First-principles data

- monoclinic Ti<sub>6</sub>AsPO (Cm, no. 8): hybrid DFT (HSE06) (remark: doubtful: it includes the strain energy of another functional's geometry) formation enthalpy -1.33 eV per atom
- tetragonal Rh<sub>2</sub>CaGeP (I4mm, no. 107): MS0 (remark: doubtful: it includes the strain energy of another functional's geometry) formation enthalpy -0.92 eV per atom
- trigonal Ga<sub>2</sub>Pd<sub>2</sub>ScY (P-3m1, no. 164): DFT (PBEsol) formation enthalpy -0.89 eV per atom
- Na4H8InBO8Cl2 (P-4m2): mBEEF formation enthalpy -1.61 eV per atom
- PtTeCl2 (P-1), sheet, 1 layer: rVV10 formation enthalpy -0.52 eV per atom
- orthorhombic IrPTe (Pca2<sub>1</sub>, no. 29): DFT (PBEsol) formation enthalpy -0.55 eV per atom
- FeCo4 (I4/m): PET-OMat-S (machine-learned potential) formation enthalpy 0.03 eV per atom
- hexagonal Zn<sub>3</sub>Ag<sub>3</sub>Mg (P6<sub>3</sub>/m, no. 176): PET-MAD-S 1.6 (machine-learned potential) formation enthalpy -0.10 eV per atom
- orthorhombic AuMgO<sub>2</sub> (Cmmm, no. 65): SevenNet-0 (machine-learned potential) formation enthalpy -1.39 eV per atom
- tetragonal CuLuAs<sub>2</sub> (P4/nmm, no. 129): MACE-MPA-0 (machine-learned potential) formation enthalpy -0.76 eV per atom
- tetragonal Cd<sub>4</sub>Mg<sub>2</sub>YLa (P4/mmm, no. 123): GAM formation enthalpy -0.20 eV per atom
- orthorhombic Pt<sub>2</sub>Ti (Immm, no. 71): hybrid DFT (HSE06) (remark: doubtful: it includes the strain energy of another functional's geometry) formation enthalpy -1.03 eV per atom
- ScRuIn (I4mm): DFT (r2SCAN) formation enthalpy -0.52 eV per atom
- Cu2Sb2Se5 (C2/m), sheet, 1 layer: vdW-DF2 formation enthalpy -0.10 eV per atom
- orthorhombic GaTi<sub>3</sub>O (Cmcm, no. 63): hybrid DFT (HSE06) (remark: doubtful: it includes the strain energy of another functional's geometry) formation enthalpy -1.39 eV per atom
- monoclinic ThSe<sub>2</sub>Cl<sub>2</sub> (C2/m, no. 12): r2SCAN+rVV10 (remark: doubtful: it includes the strain energy of another functional's geometry) formation enthalpy -1.89 eV per atom